W(110) (clean surface), reaction Mo(NtBu)2(NMe2)2 → Mo(NtBu)2(NMe2)* + NMe2* (Mo(NtBu)2(NMe2)2 = bis(tert-butylimido)bis(dimethylamido)molybdenum) at a full inhibitor layer of acetic acid (bound by AcOH → C2H3O2* + ½ H2; 7.4 per nm²), 1.48 nm² supercell
functional: r2SCAN+rVV10
remark: not checked against measurements; from a constrained structure, not a true saddle; the inhibitors move aside, over an unknown barrier
ΔETS (vs. separated reactants): 6.60 eV
activation barrier from the adsorbed state: 7.29 eV
TS energy on the inhibited surface relative to that on the uninhibited surface, each at its best site: 12.04 eV

bare Ru(0001), reaction C4H7O* + H2 → butanal + H* at a full inhibitor layer of butanal (bound by butanal → C4H7O* + ½ H2; 3.8 per nm²), 1.57 nm² cell
functional: r2SCAN+rVV10
remark: this method missed its lab check on layers' densities and losses
ΔETS (vs. separated reactants): -0.33 eV
largest on-path barrier, referenced to a local minimum along the path: 0.37 eV
reaction energy from the separated reactants to the adsorbed products: -0.39 eV
reaction energy from the separated reactants to the separated products: 0.85 eV
annealed-surface reaction energy, separated reactants to separated products: 0.67 eV
desorption energy of the gaseous by-product: 1.23 eV

a-Si₃N₄ with 4.3 NH₂/nm² and 4.3 NH/nm², reaction [C5H9O2]* + HfCl4 → Cl* + [C5H9O2]HfCl3 at a full inhibitor layer of pivalic acid (bound by tBuCOOH + NH2* → C5H9O2* + NH3; 3.4 per nm²), less one molecule per cell,, 1.16 nm² supercell
functional: r2SCAN+rVV10
remark: not checked against measurements; an unconfirmed saddle; its edge-sharing tetrahedra may be unusually reactive; one patch of a glass that a learned potential made; the slab has a lower form
ΔETS (vs. separated reactants): 0.55 eV
activation barrier from the adsorbed state: 1.94 eV

amorphous SiO2 with 4.1 OH per nm², reaction O-H* + HfCpCl3 → O-HfCl3* + CpH (HfCpCl3 = trichloro(cyclopentadienyl)hafnium) at a full inhibitor layer of acetic acid (bound by AcOH + OH* → C2H3O2* + H2O; 3.4 per nm²), less one molecule per cell,, 1.45 nm² cell
functional: ωB97M-V//r2SCAN+rVV10
remark: not checked against measurements; one patch of a glass that a learned potential made; the slab has a lower form
ΔETS (vs. separated reactants): 0.51 eV
activation barrier from the adsorbed state: 1.53 eV
TS energy on the inhibited surface relative to that on the uninhibited surface, each at its best site: 0.39 eV
reaction energy from the separated reactants to the adsorbed products: -0.96 eV
reaction energy from the separated reactants to the separated products: -0.73 eV

amorphous MoO3 with 4.1 OH per nm² (a model of molybdenum's native oxide), reaction [C2H3O2]* + Ru(tmm)(CO)3 → [C2H3O2]Ru(tmm)(CO)2* + CO (Ru(tmm)(CO)3 = tricarbonyl(trimethylenemethane)ruthenium) at a full inhibitor layer of acetic acid (bound by AcOH + OH* → C2H3O2* + H2O; 4.1 per nm²), less one molecule per cell,, 1.46 nm² cell
functional: optB88-vdW//r2SCAN+rVV10
remark: not checked against measurements; a structure isn't fully relaxed; an unconfirmed saddle; one patch of a glass that a learned potential made; the reference layer relaxed to a lower form
ΔETS (vs. separated reactants): 1.03 eV
activation barrier from the adsorbed state: 1.75 eV

pristine (100) surface of TiN, reaction MoCl5 → MoCl4* + Cl* at a full inhibitor layer of butyltrihydroxysilane (bound by Si(nBu)(OH)3 → SiC4H11O3* + ½ H2; 5.6 per nm²), less one molecule per cell,, 1.78 nm² supercell
functional: r2SCAN+rVV10
remark: not checked against measurements; an unconfirmed saddle
ΔETS (vs. separated reactants): -1.38 eV
TS energy on the inhibited surface relative to that on the uninhibited surface, each at its best site: 4.25 eV

amorphous HfO2 with 6.7 OH per nm², reaction [C2H5S]* + HfCp(NMe2)3 → NMe2* + [C2H5S]Hf(C5H5)(NMe2)2 (HfCp(NMe2)3 = (cyclopentadienyl)tris(dimethylamido)hafnium) at a full inhibitor layer of ethanethiol (bound by EtSH + OH* → C2H5S* + H2O; 3.3 per nm²), 1.19 nm² cell
functional: rev-vdW-DF2//r2SCAN+rVV10
remark: not checked against measurements; an unconfirmed saddle; one patch of a glass that a learned potential made
ΔETS (vs. separated reactants): 0.62 eV
activation barrier from the adsorbed state: 1.39 eV

amorphous Al2O3 with 7.2 OH per nm², reaction MoOF4 → MoOF3* + F* at a full inhibitor layer of acetylacetone (enol) (bound by Hacac + OH* → C5H7O2* + H2O; 3.6 per nm²), less one molecule per cell,, 1.11 nm² cell
functional: HSE06-D3(BJ)//r2SCAN+rVV10
remark: not checked against measurements; from a constrained structure, not a true saddle; one patch of a glass that a learned potential made; the slab has a lower form; the true top may be higher
ΔETS (vs. separated reactants): -0.84 eV
activation barrier from the adsorbed state: 0.32 eV
TS energy on the inhibited surface relative to that on the uninhibited surface, each at its best site: -0.23 eV

Cu(111) (clean surface), reaction Ru(tmm)(CO)3 → Ru(tmm)(CO)2* + CO* (Ru(tmm)(CO)3 = tricarbonyl(trimethylenemethane)ruthenium) at a full inhibitor layer of hexafluoroacetylacetone (enol) (bound by Hhfac → C5HO2F6* + ½ H2; 2.7 per nm²), 1.48 nm² supercell
functional: r2SCAN+rVV10
remark: not checked against measurements; a higher saddle may lie on the way; from a constrained structure, not a true saddle; the inhibitors move aside, over an unknown barrier
ΔETS (vs. separated reactants): 1.54 eV
activation barrier from the adsorbed state: 2.01 eV
TS energy on the inhibited surface relative to that on the uninhibited surface, each at its best site: 2.30 eV

amorphous TiO₂ film surface with an areal OH density of 4.1/nm², reaction O-[C5H13O2Si]* + HfCl4 → O-HfCl3* + [C5H13O2Si]Cl* at a full inhibitor layer of trimethoxy(propyl)silane (bound by Si(nPr)(OMe)3 + H* → SiC5H13O2* + CH4O; 2.0 per nm²), 1.46 nm² supercell
functional: optB88-vdW//r2SCAN+rVV10
remark: not checked against measurements; one patch of a glass that a learned potential made; the top may be a constrained point on the way into the layer
ΔETS (vs. separated reactants): -0.68 eV